silicon nitride wet-etch step in which water, aided by NH3, cleaves the Si-N bond of the model cluster Si(OH)3-NHSi(OH)3 in aqueous solution, 3 further explicit waters, etchant at 1 mol/L, associative path
functional: ωB97M-V/SMD//B3LYP-D4
remark: this method missed its lab check; ωB97M-V's Si-N barriers are far below those from measured etch rates
gas-phase electronic part of the Gibbs energy barrier at 25 °C: -31.3 kJ/mol
continuum solvation part of the Gibbs energy barrier at 25 °C: 14.3 kJ/mol
zero-point part of the Gibbs energy barrier at 25 °C: 12.9 kJ/mol
thermal enthalpy part of the Gibbs energy barrier at 25 °C: -6.6 kJ/mol
entropic (-TΔS) part of the Gibbs energy barrier at 25 °C: 70.7 kJ/mol

aqueous Si-N scission of Si(NHSiH$_3$)$_2$(NH$_2$)-NH$_2$ (SiN cluster model) by 2 HF, with 3 extra water molecules treated explicitly, 1 mol L⁻¹ preassembled etchant, via an associative pathway
functional: ωB97M-V/SMD//B3LYP-D4
remark: this method missed its lab check; ωB97M-V's Si-N barriers are far below those from measured etch rates
gas-phase electronic part of the Gibbs energy barrier at 25 °C: 52.5 kJ/mol
continuum solvation part of the Gibbs energy barrier at 25 °C: 3.4 kJ/mol
zero-point part of the Gibbs energy barrier at 25 °C: -14.0 kJ/mol
thermal enthalpy part of the Gibbs energy barrier at 25 °C: 4.5 kJ/mol
entropic (-TΔS) part of the Gibbs energy barrier at 25 °C: -12.2 kJ/mol

Y-O bond breaking by HF(aq) plus H$_3$O⁺(aq) in Y$_2$O$_3$ modeled as an Y(OH)F(H$_2$O)-OY(OH)$_2$(H$_2$O) cluster, route starting with metal binding of the new group, in 1 M pre-associated etchant with 3 extra explicit solvent waters
functional: ωB97M-V/SMD//B3LYP-D4
remark: this method missed its lab check; the metal has fewer neighbors than in many solids, so may react far more easily than its film; the metal may hold too few waters; ωB97M-V's barriers on metals are below measured ones; forms with a further bridge, which can be much lower, were left out
gas-phase electronic part of the Gibbs energy barrier at 25 °C: 109.9 kJ/mol
continuum solvation part of the Gibbs energy barrier at 25 °C: -64.5 kJ/mol
zero-point part of the Gibbs energy barrier at 25 °C: -1.1 kJ/mol
thermal enthalpy part of the Gibbs energy barrier at 25 °C: -4.1 kJ/mol
entropic (-TΔS) part of the Gibbs energy barrier at 25 °C: 6.1 kJ/mol

the aqueous cleavage of the Al-N bond of Al(OH)2(H2O)-NHAl(OH)2(H2O) (a cluster model of AlN) by acetic acid, 3 further explicit waters, etchant at 1 mol/L, a path on which the metal first binds the new group
functional: ωB97M-V/SMD//B3LYP-D4
remark: this method missed its lab check; rough, as its top isn't a saddle; the metal has fewer neighbors than in many solids, so may react far more easily than its film; the metal may hold too few waters; ωB97M-V's barriers on metals are below measured ones; forms with a further bridge, which can be much lower, were left out
gas-phase electronic part of the Gibbs energy barrier at 25 °C: 70.4 kJ/mol
continuum solvation part of the Gibbs energy barrier at 25 °C: -11.8 kJ/mol
zero-point part of the Gibbs energy barrier at 25 °C: -7.5 kJ/mol
thermal enthalpy part of the Gibbs energy barrier at 25 °C: 1.5 kJ/mol
entropic (-TΔS) part of the Gibbs energy barrier at 25 °C: -4.1 kJ/mol

water-induced Sc–O bond scission in aqueous ScF$_2$(H$_2$O)-OSc(OH)$_2$(H$_2$O) (a molecular model of Sc$_2$O$_3$), hydrolysis in pure H₂O, 3 explicit waters in addition to the reactants
functional: ωB97M-V/SMD//B3LYP-D4
remark: this method missed its lab check; the metal has fewer neighbors than in many solids, so may react far more easily than its film; the metal may hold too few waters; ωB97M-V's barriers on metals are below measured ones; forms with a further bridge, which can be much lower, were left out
gas-phase electronic part of the Gibbs energy barrier at 25 °C: 50.4 kJ/mol
continuum solvation part of the Gibbs energy barrier at 25 °C: -6.4 kJ/mol
zero-point part of the Gibbs energy barrier at 25 °C: 1.2 kJ/mol
thermal enthalpy part of the Gibbs energy barrier at 25 °C: -5.0 kJ/mol
entropic (-TΔS) part of the Gibbs energy barrier at 25 °C: 10.4 kJ/mol

Si–N bond cleavage by aqueous OH⁻ in the silicon nitride cluster model Si(OH)$_3$-NHSiH$_3$, no added explicit waters, c(etchant) = 1 mol dm⁻³, via an associative pathway
functional: ωB97M-V/SMD//B3LYP-D4
remark: this method missed its lab check; with so few waters the barrier may be far off; ωB97M-V's Si-N barriers are far below those from measured etch rates
gas-phase electronic part of the Gibbs energy barrier at 25 °C: 9.4 kJ/mol
continuum solvation part of the Gibbs energy barrier at 25 °C: 54.3 kJ/mol
zero-point part of the Gibbs energy barrier at 25 °C: -0.2 kJ/mol
thermal enthalpy part of the Gibbs energy barrier at 25 °C: -4.6 kJ/mol
entropic (-TΔS) part of the Gibbs energy barrier at 25 °C: 11.3 kJ/mol

aqueous oxidation of the Ge-Ge bond of GeH-Ge at a corner of a ten-atom cage cut from germanium and capped with H, as on a (111) face (a cluster model of germanium) by HO2⁻, 3 additional explicit water molecules, 1 M etchant, stepwise oxidation
functional: ωB97M-V/SMD//B3LYP-D4
remark: this method missed its lab check; ωB97M-V's barriers for Ge and SiGe are far above those from measured etch rates
gas-phase electronic part of the Gibbs energy barrier at 25 °C: -50.6 kJ/mol
continuum solvation part of the Gibbs energy barrier at 25 °C: 110.6 kJ/mol
zero-point part of the Gibbs energy barrier at 25 °C: 2.5 kJ/mol
thermal enthalpy part of the Gibbs energy barrier at 25 °C: 2.0 kJ/mol
entropic (-TΔS) part of the Gibbs energy barrier at 25 °C: 53.1 kJ/mol

the aqueous cleavage of the Si-Si bond of SiHF2-SiH3 (a cluster model of silicon) by water (helped by NH3), 3 further explicit waters, etchant at 1 mol/L, associative path
functional: ωB97M-V/SMD//B3LYP-D4
remark: this method missed its lab check
gas-phase electronic part of the Gibbs energy barrier at 25 °C: 101.5 kJ/mol
continuum solvation part of the Gibbs energy barrier at 25 °C: -40.4 kJ/mol
zero-point part of the Gibbs energy barrier at 25 °C: -6.6 kJ/mol
thermal enthalpy part of the Gibbs energy barrier at 25 °C: -0.9 kJ/mol
entropic (-TΔS) part of the Gibbs energy barrier at 25 °C: 0.3 kJ/mol